Calculated properties

r²SCAN predicts that the W-Cu compound W5Cu (P4/mmm) has a density of 17.87 g/cm³, a mean distance to the nearest neighbour of 2.690 Å, a lattice constant a of 3.205 Å, a lattice constant c of 8.892 Å and a mean distance from the W site to its 14 nearest neighbours of 2.897 Å.

LDA gives K2NiF4-type Ca2GeO4 (I4/mmm) a mean electron effective mass of 0.46 electron masses.

PET-OMat-S (machine-learned potential) gives BeNa2GeS4 (I-4) a formation energy of -0.9 eV per atom.

SCAN gives BaCaZr2O6 (barium calcium zirconium oxide) (Amm2) a formation energy of -3.6 eV per atom.

evGW0@r2SCAN predicts that AgHS (Pmc21) has a computed band gap of 2.2 eV.

MACE-MPA-0 (machine-learned potential) predicts that RbCoO6Br (P312) has a shear modulus (Hill average) of 24.19 GPa, a Young's modulus (Hill average) of 64.07 GPa, an elastic constant C11 of 137.8 GPa, an elastic constant C12 of 66.85 GPa, an elastic constant C13 of 24.56 GPa and an elastic constant C33 of 78.09 GPa.

rVV10 gives C4H6Cl10Ge4 (P-1) a hole mass (harmonic mean over directions) of 1.605 m_e, a shear modulus (Hill average) of 5.84 GPa, a Young's modulus (Hill average) of 15.16 GPa and a Poisson's ratio (Hill average) of 0.297.

PBEsol+D3 gives In2Al4PSb5 (Cm) (remark: doubtful: it includes the strain energy of another functional's geometry) a formation energy of -0.1 eV per atom.

MS0 predicts that CsCl-type PuSe has a computed band gap of 0.0 eV.

PET-OMat-S+D3(BJ) (machine-learned potential) predicts that La2PbI2 (lanthanum lead iodide) (R-3m) (remark: without LO-TO splitting) has a highest zone-center phonon frequency of 138 cm⁻¹.

GFN1-xTB (tight binding) gives Ga4SbAs3 (Pm) an energy relative to the P63mc order of 2.395 meV/atom.

WC gives the Ti-Mo-Al compound Ti2MoAl (P4/mmm) (remark: without LO-TO splitting) a highest zone-center phonon frequency of 316 cm⁻¹.